First-principles data

zinc blende ZnS by DFT-LDA => electron effective mass 0.17 mₑ [measured: electron mass 0.34 m_e (zincblende, average mass at zone centre)]
cubic CaF<sub>2</sub> in Fm-3m, no. 225, -3% biaxial strain in (001), no Poisson relaxation by r2SCAN+rVV10 => electron effective mass 0.57 mₑ
cubic ordered Na<sub>0.25</sub>Li<sub>0.75</sub>Br in Pm-3m, no. 221 by DFT (PBEsol) => electron effective mass 0.33 mₑ
CuAu-ordered Ga<sub>0.5</sub>Al<sub>0.5</sub>N by DFT-LDA => electron effective mass 0.28 mₑ
2H-SnS<sub>2</sub> in P-3m1, no. 164, (0001) biaxial strain, ε = -0.5% by PBE+D3(BJ) => electron effective mass 0.38 mₑ
antifluorite Li<sub>2</sub>Se, uniaxially strained by -0.8% along [001] by DFT (PBE) (remark: doubtful) => electron effective mass 0.38 mₑ
rhombohedral ordered AlP<sub>0.5</sub>As<sub>0.5</sub> in R3m, no. 160 by DFT (PBEsol) => electron effective mass 0.31 mₑ
tetragonal ordered Mg<sub>0.5</sub>Hg<sub>0.5</sub>S in P-4m2, no. 115, -3% strain along [001], no Poisson relaxation by PBE+D3(BJ) => electron effective mass 0.15 mₑ
rutile-type SiO<sub>2</sub> by DFT-LDA => electron effective mass 0.47 mₑ [measured: SiO2 (amorphous): electron mass 0.5 m_e (film, tunnelling effective mass, thermally grown thin oxide, Fowler-Nordheim tunnelling)]
tetragonal MgZn<sub>2</sub>O<sub>3</sub> in I-4m2, no. 119, uniaxially strained by +3% along [001] by PBE+D3(BJ) => electron effective mass 0.23 mₑ
YGaN2 in P-4m2, -3% biaxial strain in the (001) plane, other dimensions held by r2SCAN meta-GGA => electron effective mass 0.25 mₑ
trigonal ordered Mg<sub>0.5</sub>Zn<sub>0.5</sub>Se in P3m1, no. 156, (0001) biaxial strain, ε = -1.5% by DFT (PBE) => electron effective mass 0.14 mₑ
tetragonal YScInN<sub>3</sub> in I4mm, no. 107 by LDA (VWN) => electron effective mass 0.27 mₑ
tetragonal rutile SnO<sub>2</sub>, -1.5% biaxial strain in (001), no Poisson relaxation by PBEsol+SOC => electron effective mass 0.19 mₑ [measured: unstrained SnO2 (rutile, P42/mnm): electron mass 0.24 m_e]
monoclinic B<sub>4</sub>P<sub>3</sub>N in Cm, no. 8 by DFT (PBEsol) (remark: doubtful: the gap is so narrow that the bands may be inverted) => electron effective mass 0.55 mₑ
half-Heusler ScNiSb in F-43m, no. 216, 5 GPa by LDA (VWN) (remark: doubtful: the gap is so narrow that the bands may be inverted) => electron effective mass 0.80 mₑ
cubic CdF<sub>2</sub>, +2.4% biaxial strain in (001), no Poisson relaxation by r2SCAN meta-GGA => electron effective mass 0.40 mₑ [measured: unstrained CdF2 (Fm-3m): electron mass 0.4 m_e]
zinc blende CdTe, 1.5 GPa by DFT (PBE) => electron effective mass 0.06 mₑ [measured: CdTe (cubic, F-43m) at ambient pressure: electron mass 0.096 m_e]
cubic NaSbF<sub>6</sub> in Fm-3m, no. 225, uniaxially strained by +3% along [111] by r2SCAN meta-GGA => electron effective mass 0.89 mₑ
c-BN, (110) biaxial strain, ε = -3% by GFN1-xTB (tight binding) => electron effective mass 0.71 mₑ
cubic BP, strained +1.12% in shear between [110] and [001] by optB88-vdW (remark: doubtful) => electron effective mass 0.32 mₑ [measured: unstrained BP (zincblende, F-43m): electron mass 0.67 m_e (300 K)]
NaN3 in R-3m by PBEsol+D3(BJ) => electron effective mass 1.45 mₑ
cubic ordered Sn<sub>0.75</sub>Si<sub>0.25</sub>C in P-43m, no. 215 by WC => electron effective mass 1.56 mₑ
tetragonal HfSnS<sub>4</sub> in I-4, no. 82 by DFT (PBE) (remark: doubtful: it relaxed to a cell whose proportions differ from the given one's by over 8%) => electron effective mass 0.63 mₑ